Calculated properties

formula, symmetry, case, method, remark, result
NaSbSe2, R-3m, +0.75% biaxial strain in the (11-20) plane, PET-OMat-S (machine-learned potential), -, "energy relative to the unstrained cell 0.637 meV/atom; mean in-plane stress, positive in tension 0.501 GPa"
Cu₃O, P-31m, -, GGA-PBEsol, -, density of states within about 0.2 eV of the Fermi level 0.237 states/eV per atom
CsLiTeBr6, P312, -, GGA-PBEsol, -, bulk modulus 11 GPa
ZnCuZr₄, P4/mmm, fixed Ti₄CuZn cell, MACE-MPA-0 (machine-learned potential), without LO-TO splitting, highest zone-center phonon frequency 300 cm⁻¹
PdAg₂Cu, I4/mmm, -, LDA, -, volume 14.3 Å³ per atom
SnCd₄GeO₈, C2/m, +1.5% (010) biaxial strain, HSE, -, lattice constant a 11.40 Å; lattice constant b 6.256 Å; lattice constant c 6.361 Å; density 6.761 g/cm³; mean distance to the nearest neighbour 2.030 Å; shortest distance from Ge to its first shell of neighbours 1.862 Å
InAgAu₂Sb, P3m1, -, GGA-PBEsol, -, "density of states within about 0.2 eV of the Fermi level 0.378 states/eV per atom; Drude plasma energy (mean over directions) 6.298 eV; Drude plasma energy (in the basal plane) 6.598 eV; Drude plasma energy (along c) 5.652 eV; resistivity times mean free path, ρλ (mean over directions) 12.16 10⁻¹⁶ Ω m²; resistivity times mean free path, ρλ (in the basal plane) 11.40 10⁻¹⁶ Ω m²"
Au₂CaSrSb₂, Cm, -, r²SCAN, -, volume 27.5 Å³ per atom
PbTl₂HgBr₄, C2/m, -, PBEsol+D3(BJ), -, calculated smallest direct gap 2.075 eV
InLaC, P4/nmm, -, r²SCAN, doubtful, density of states within about 0.2 eV of the Fermi level 0.535 states/eV per atom
CsRbAu2O4, Amm2, at 3 GPa, optPBE-vdW, doubtful: it relaxed to a cell whose proportions differ from the given one's by over 8%; without LO-TO splitting, highest zone-center phonon frequency 582 cm⁻¹
KBiTe2, R-3m, -, GGA-PBEsol, -, volume 36.1 Å³ per atom